Formula; Space group; Case; Method; Remark; Result
polar Pca2₁ phase of HfO₂ with 6.25 cat.% Y and 6.25 cat.% Nb; -; stress-free, one quasi-random Hf28Y2Nb2O64 cell, uniform polarization reversal with oxygen crossing the cation planes, through Pbcm; r2SCAN; "the same calculation in r2SCAN+rVV10 missed its lab check; real films switch at far lower fields"; "intrinsic coercive field from max. dE/dP along the path, forward switching 18.2 MV/cm; homogeneous-switching coercive field from the path's steepest slope, backward 18.0 MV/cm"
gaseous Mo(iPr-amd)3; -; iPr-amd: N,N'-diisopropylacetamidinato; r2SCAN-D4//PBE0-D3(BJ); -; EBS(MS = 1/2) − E(S = 3/2) 83.6 kJ/mol
CoCp2 adsorbed on bare Ge(100), with buckled dimers (p(2×2)); -; coverage 0.78 per nm², intact; r2SCAN+rVV10; "partly dissociated, with a bond stretched by over 18%; a dense layer's value rather than a lone molecule's"; "sum of the net atomic Bader charges over the adsorbate -0.13 e; adsorption-induced vacuum level shift -0.60 eV; absolute value of the Hirshfeld magnetic moment on the adsorbate 1.02 Bohr magnetons"
Si; Fd-3m; ordered alloy with Zn on 1 of 16 Si sites, neutral Si15Zn cell of symmetry F-43m, in shear on (111) along [11-2], other stresses relaxed; RPBE; "not checked against measurements; earlier instabilities weren't tested"; "ideal shear strength (ISS) taken as the first peak in true stress 6.62 GPa; engineering shear strain at peak shear stress 31.5 %; relative change in theoretical shear strength compared with the undoped material -15.2 %"
an extra Si atom in amorphous W2C; -; relaxed from the largest voids, mean over sites; r2SCAN; "not checked against measurements; a learned potential made the glass; the glass settled further at some sites"; solution energy with bulk silicon as the reference state 0.33 eV
AlN(10-10), with one NH2 on each top Al and one H on each top N; -; "surface N atom (bonded to 2 H and Al, and to Hf of the adsorbate; donating 2 H bonds to N; level with the adsorbate-free surface's top heavy atom) beside the adsorbed product of the step N-H* + N-Hf(NH2)3* → (N)2Hf(NH2)2* + NH3 (earlier: HfCl4 binds at N-H and loses Cl as HCl, then NH3 replaces the grafted group's Cl with NH2, releasing HCl (three times)), coverage 1.08 per nm²"; PBEsol ΔSCF on r2SCAN+rVV10 geometries; "its lab check passed, but had no case like this; the product may have lower forms"; "N 1s core-level binding energy (CLBE, from the surface's pre-adsorption vacuum level, aligned to one measured peak) 402.28 eV; N 1s CLS relative to the substrate component 1.34 eV"
gas-phase dissociative electron attachment e⁻ + SiMe(NH2) → SiMe⁻ + NH2; -; -; ωB97M-V//ωB97X-D3(BJ); not checked against measurements; thermodynamic threshold energy at 0 K 3.88 eV
amorphous InGaZnO4 of low density (5.53 g/cm³); -; "Zn atom (bonded to 4 O; 3.83 Å from the defect) at interstitial H (charge -1; as a hydroxyl; nearest metals Ga at 2.4 Å, Zn at 2.5 Å, In at 3.1 Å, Ga at 3.4 Å and Zn at 3.6 Å)"; r2SCAN; "such values missed their lab check; a learned potential made the glass; metals trap two of the electrons, and in HSE06 such forms are almost never as stable as charge +1; includes a lasting rearrangement of the glass"; "⁶⁷Zn quadrupolar coupling constant C_Q 16.6 MHz; EFG tensor asymmetry 0.41"